First-principles data

1. clean AlN(101̄0) slab, surface Al atom (bonded to 3 N, and to C of the adsorbate; 0.1 Å below the adsorbate-free surface's top heavy atom) beside intact adsorbed CO, 1.08 nm⁻² coverage: r²SCAN+rVV10 min. Al-N bond distance 1.78 Å, longest Al-N bond distance 1.87 Å, aluminum–carbon bond distance to the adsorbate 2.15 Å